First-principles data

DD-PBE0 predicts that a-In-Ga-O (In:Ga = 1:1) containing an H_i defect (mean over sites) (remark: a learned potential made the glass; not checked against measurements; leaves out levels buried in the valence band, so may be too shallow; some of its traps are shallow in r2SCAN, and may ionise in a larger cell) has a filled Kohn-Sham defect level relative to the conduction band minimum (charge -1, as a hydroxyl beside two trapped electrons) of -1.90 eV.
r2SCAN gives an O atom (bonded to 1 In, 1 Ga and 1 Zn at 1.89 to 2.16 Å) in InGaZnO4 (amorphous, low density, 5.53 g/cm³) (defect-free, quenched sample 2) (remark: such values missed their lab check; a learned potential made the glass) a ¹⁷O NMR quadrupolar coupling parameter C_Q of 4.19 MHz and an EFG asymmetry parameter η of 0.67.
PBEsol on HSE06 geometries predicts that the model's 3 O atoms bonded to one Hf and one Si in the amorphous HfO2 in a stack of HfO2/SiO2/strained-Si0.75Ge0.25(001) stack (Si in-plane lattice parameter) (remark: atoms' shifts narrowly missed their lab check; one small model of the interface; the alloy is an ordered stand-in; includes this model's interface dipole) has a mean ΔEB(O 1s) (initial state, relative to mean EB inside amorphous SiO2 on the channel top surface) of -0.54 eV, a lowest initial-state O 1s XPS shift from the average binding energy inside the amorphous SiO2 on the top side of the channel of -1.09 eV and a max ΔBE_initial(O 1s) vs. the interior average of a-SiO2 on the upper channel surface of -0.11 eV.
LAK on r2SCAN geometries predicts that a Zn atom (bonded to 5 O; 2.46 Å from the defect) at interstitial H (charge +1; as a hydroxyl; nearest metals Ga at 2.3 Å, Zn at 2.5 Å, In at 2.7 Å, Ga at 2.7 Å and Zn at 2.8 Å) in amorphous 2:1:1 indium-gallium-zinc oxide (remark: such values missed their lab check; a learned potential made the glass; the sign means little, as η is near 1) has a zinc-67 quadrupolar coupling C_Q of 28.3 MHz.
r2SCAN+rVV10 gives the reaction O-Zr(C5H5)(NMe2)2* + H → O-Zr(C5H5)(NMe2)(NMeCH2)* + H2 (hydrogen abstraction by a radical; following O-H* + ZrCp(NMe2)3 → O-Zr(C5H5)(NMe2)2* + HNMe2; the grafted Zr is bonded to one O of the surface) on α-cristobalite SiO2(101) with 4.9 single silanols per nm² (1.63 nm² cell) (remark: no other adsorption site was searched) a vibrational zero-point contribution to the adsorption energy ΔE_ads in the pre-reaction complex of 0.01 eV.
LDA on r2SCAN+rVV10 geometries predicts that a freestanding HfO2 membrane with (011) faces and 8 cation layers, derived from the polar oIII polymorph (Pca2_1) (polar axis c, with 3 × (O replaced by 2 F) on each face per 37 Å² cell) (remark: not checked against measurements) has an energy of the parent bulk crystal relative to the bulk monoclinic (P21/c) phase of 48.6 meV per cation and a vacuum level of the positively polarized surface relative to the negatively polarized surface of -1.04 eV.
RPBE//rev-vdW-DF2 predicts that the reaction Ir(MeCp)(chd)(g) + 63/2 H2O2(g) → Ir(s) + 12 CO2(g) + 39 H2O(g) (chd: 1,3-cyclohexadiene) (remark: this method missed its lab check, putting depositions too far uphill) has a ΔEel for the reaction of -100.78 eV, a free energy of reaction, ΔGr, at 200 °C and a partial pressure of 1 bar for each gas of -113.42 eV, a free energy of reaction, ΔGr, at 300 °C and a partial pressure of 1 bar for each gas of -115.92 eV and a free energy of reaction, ΔGr, at 400 °C and a partial pressure of 1 bar for each gas of -118.35 eV.
PBEsol predicts that an interstitial Br atom in zinc-blende Si0.5Ge0.5 (F-43m, #216) (an ordered alloy, in the lowest form on its migration path) (remark: a rival form or path lies close; not checked against measurements) has a lowest principal value of the defect elastic dipole, q = +1, Fermi energy at the valence-band maximum (expansion positive) of 5.4 eV, an elastic dipole tensor, middle principal component, q = +1, EF at VBM, positive if the defect expands the lattice of 7.6 eV and a most positive principal value of the elastic dipole tensor for charge state +1, Fermi level pinned at the VBM (positive for an expansive defect) of 26.9 eV.
B3LYP-D4/C-PCM predicts that the aqueous cleavage of the Si-O bond of Si(CH=CH2)(OH)2-OSiH3 (a cluster model of a low-k film or a silane's monolayer) by HF (3 further explicit waters, etchant at 1 mol/L, associative path) (remark: this method missed its lab check) has a free-energy increase ΔG at 25 °C between the two states identified by ωB97M-V as setting the barrier of 65.9 kJ/mol.
transition-state theory on rev-vdW-DF2//r2SCAN+rVV10 (no better than guessing on published processes) gives the initial uptake of (cyclopentadienyl)tris(dimethylamido)hafnium after the inhibitor 1,3-dimethylimidazol-2-ylidene (100 Pa; a layer with a one-molecule gap in each cell wherever it stays) on bare Ru(0001) surface relative to amorphous HfO2 with 6.7 OH nm⁻² (precursor at 10 Pa) (remark: this method missed its lab check on sticking probabilities; first steps on ideal surfaces, not a film's selectivity; one patch of a glass that a learned potential made; this approach missed its lab check on selectivity; uptake on Ru(0001) is rough) a log10 of the ratio of the uptake rate on Ru(0001) to that on HfO2 at 150 °C of -16.9, a log10 of the ratio of the uptake rate on Ru(0001) to that on HfO2 at 250 °C of -15.7 and a log10 of the ratio of the uptake rate on Ru(0001) to that on HfO2 at 350 °C of -14.6.
PBE0-D3(BJ)/SMD//B3LYP-D4 gives the aqueous cleavage of the Si-N bond of SiF3-NHSiH3 (a cluster model of silicon nitride) by H3PO4 with H3O⁺ (3 further explicit waters, etchant at 1 mol/L, its parts already together, associative path) (remark: this method missed its lab check; the change with temperature is unreliable; ωB97M-V's Si-N barriers are far below those from measured etch rates) a log10 of the Eyring rate constant per bond (s⁻¹) at 80 °C and 1 M preassociated etchant of 4.9 and a log10 of the Eyring rate constant per bond (s⁻¹) at 160 °C and 1 M preassociated etchant of 6.2.
RPBE//rev-vdW-DF2 gives AlI3 on Al-terminated Al3Ta(110) (remark: the same calculation in rev-vdW-DF2 missed its lab check) a surface binding energy of the adsorbate, Eb (negative if bound) of -1.57 eV and a formation energy (reference species: Al(s), HI(g), H2(g)) of -4.25 eV.
HSE06 on r2SCAN+rVV10 geometries predicts that a bilayer of α-In2Se3-type Ga2Se3 (fourfold side up) on α-In2Se3-type Ga2Se3 (fourfold side down) in AbBcA CaBbC stacking (sites lettered from the bottom, anions in capitals) (remark: not checked against measurements) has a valence band edge relative to the vacuum level above the top surface (at 0.32 of the distance from Γ to M) of -5.267 eV, a layer 1 character of the valence-band maximum (bottom layer = 1) of 50 %, a layer 2 character of the valence-band maximum (bottom layer = 1) of 50 %, an EC(Γ) − E_vac,top of -3.559 eV, a layer-projected weight of the conduction band minimum (CBM) on layer 1 from the bottom of 50 % and a layer-projected weight of the conduction band minimum (CBM) on layer 2 from the bottom of 50 %.
PBEsol on HSE06 geometries gives interstitial Hf (charge +2; 1.0 Å into the amorphous SiO2 from the interface; nearest its centre are Hf at 0.0 Å, O at 2.0 Å and O at 2.0 Å) in a stack of monoclinic HfO2(001) on amorphous SiO2 (remark: atoms' shifts narrowly missed their lab check; one small model of the interface; includes a wider rearrangement of the stack; atoms move off their sites) a defect-induced initial-state Si 2p core-level shift for one atom 3.1 Å from the defect center of 1.27 eV, a defect-induced initial-state Hf 4f core-level shift for one atom 3.3 Å from the defect center of 0.36 eV, a defect-induced initial-state Si 2p core-level shift for one atom 3.3 Å from the defect center of -0.38 eV, a defect-induced initial-state Hf 4f core-level shift for one atom 3.4 Å from the defect center of 0.74 eV, a defect-induced initial-state O 1s core-level shift for one atom 3.4 Å from the defect center of 0.45 eV and a defect-induced initial-state Hf 4f core-level shift for one atom 3.5 Å from the defect center of 0.74 eV.
ωB97M-V/SMD//B3LYP-D4 with no outer waters gives the aqueous species WO2(C2H3O2)(OH)3²⁻ (distorted octahedral, singlet, ligand bound by 1 carboxyl O; ligand, in any protonation state: acetate) a partial charge on W from IAO population analysis of 2.05 e, an intrinsic atomic orbital charge on the acetate ligand of -0.73 e, a ⟨q_IAO⟩ of the OH ligands of -0.56 e, a mean q_IAO per oxo ligand of -0.82 e and an IAO charge on the most positive H of 0.381 e.
r2SCAN predicts that Mg and Zr co-doped wurtzite GaN (25% and 25% of cation sites, respectively) (stress-free, one quasi-random Ga24Mg12Zr12N48 cell, uniform polarization reversal through the layered hexagonal structure) (remark: the same calculation in r2SCAN+rVV10 missed its lab check; real films switch at far lower fields) has an intrinsic coercive field for forward switching, from the steepest slope of the energy path of 12.7 MV/cm and an Ec,int from the path's maximum slope, backward direction of 13.6 MV/cm.
HSE06 on r2SCAN geometries gives an In atom (bonded to 5 O; to 4 O without the defect; 2.89 Å from the defect) at interstitial H (charge -1; as H on metal; nearest metals In at 1.9 Å, In at 2.1 Å, In at 2.9 Å, In at 3.0 Å and Zn at 3.4 Å) in amorphous 4:1:1 indium-gallium-zinc oxide (remark: such values missed their lab check, which had only other elements; a learned potential made the glass; usually not the lowest form at this charge) an indium-115 quadrupolar coupling C_Q of -118 MHz.
r2SCAN + T-matrix and Boltzmann transport predicts that B replacing Al in aluminum antimonide (neutral, 1e20 defects/cm³) (remark: this method missed its lab check) has a lattice thermal conductivity κL at 200 K of 50.3 W/m-K, a lattice thermal conductivity κL at 400 K of 27.1 W/m-K and a lattice thermal conductivity κL at 600 K of 18.4 W/m-K.
PBE0-D3(BJ)/SMD//B3LYP-D4 with no outer waters gives the aqueous conversion of [Hf(HO2)(OH)(H2O)5]²⁺ (distorted dodecahedral, singlet, ligand bound by 1 O and 1 OH, protonated at coordinated O) to [Hf(O2)(H2O)5]²⁺ (pentagonal bipyramidal, singlet, ligand bound by 2 O) (balanced by liquid water; ligand, in any protonation state: peroxide) (remark: not checked against measurements) a standard Gibbs free energy change at 25 °C of -1.1 kJ/mol.
optB88-vdW//rev-vdW-DF2 gives the reaction SiH2Cl2* → SiH2Cl* + Cl* on Si-terminated TaSi2(10-12) (remark: not checked against measurements) a reaction energy E_rxn, non-interacting separate adsorbates of -0.57 eV.
r2SCAN gives an O vacancy near the interface of amorphous ZrO2 on amorphous Al2O3 (5.4 Å into the amorphous ZrO2 from interface 1, at a site bonded to 3 Zr) (remark: one site in one model; shallow levels aren't counted; a lower structure may be missing) a stable charge state at the a-ZrO2 VBM of 2 e and an equilibrium defect charge in the n-type limit, EF = EC of amorphous ZrO2 of 0.00 e.
r2SCAN predicts that an O atom (neighbours Zn at 1.93 Å (which has 4 O), Zn at 1.96 Å (2 O), Zn at 1.97 Å (5 O), In at 2.12 Å (5 O); 3.06 Å from the defect) at an O vacancy (charge 0; the missing O was bonded to 1 In and 3 Zn; nearest metals Zn at 1.4 Å, Zn at 1.8 Å, Zn at 1.9 Å, In at 2.3 Å and Zn at 3.0 Å) in In-Zn-O in the amorphous phase (In:Zn at. ratio 1:1) (remark: not checked against measurements; a learned potential made the glass; with the core hole its sign may differ) has a ΔEB(O 1s, initial state) with respect to the pristine-film O average of 0.21 eV and an initial-state O 1s core-level binding energy shift relative to the same atom in the defect-free structure of 0.28 eV.
optB88-vdW//rev-vdW-DF2 gives the reaction SiH3N(CH3)2* → N(CH3)2* + SiH3* on Ni-terminated δ-Ni2Si(100) (axes b < a < c) (remark: not checked against measurements) a reaction energy E_rxn, non-interacting separate adsorbates of -0.17 eV.
HSE06-D3(BJ) on r2SCAN+rVV10 geometries predicts that a parallel bilayer of GaSe-type AlTe on InSe in AbbA AbbA stacking (sites lettered from the bottom, anions in capitals, strained to a common lattice) (remark: not checked against measurements; sensitive to the layer spacing, which this method didn't relax) has an energy difference ΔE from the AbbA BccB stacking order of 135.72 meV per unit cell.